Simulation summary

According to r2SCAN+U, V2O3F3 (P1) has a hole effective mass along the b axis of 21 m_0. According to r2SCAN+rVV10, GaPTeSe3 (P1) has a hole effective mass at 14 degrees from the crystallographic c direction of 0.42 m_0, a hole effective mass m_h* at 17° to the [1−10] axis of 0.67 m_0 and a hole effective mass m_h* at 13° to the [111] axis of 1.7 m_0. According to r2SCAN+U, Na2NiAsO7C (P2_1/m) has a hole effective mass along the b axis of 0.87 m_0 and a hole mass along the a-axis of 5.3 m_0. At the r²SCAN level, ScCuS2 (C2/m) shows a hole effective mass along the b axis of 0.27 m_0, an effective mass of holes normal to the (100) plane of 0.82 m_0 and a c-axis hole effective mass of 1.3 m_0. According to r²SCAN, ScY3O6 (Cmc2_1) has a c-axis hole effective mass of 0.98 m_0, a hole effective mass along the b axis of 12 m_0 and a hole mass along the a-axis of 16 m_0. At the r2SCAN+rVV10 level, Cs2KYBr6 (P21/c) shows a m_h* (4° from c*) of 8.6 m_0, a hole effective mass along the b axis of 12 m_0 and a hole effective mass m_h* at 4° from [100] of 15 m_0. At the r²SCAN level, WGaInO6 (P-31c) shows a hole effective mass in the ab plane of 7.7 m_0 and a c-axis hole effective mass of 2.1 m_0. According to r²SCAN, NaAsO3NH3 (P6_3) has a hole effective mass in the ab plane of 19 m_0 and a c-axis hole effective mass of 35 m_0.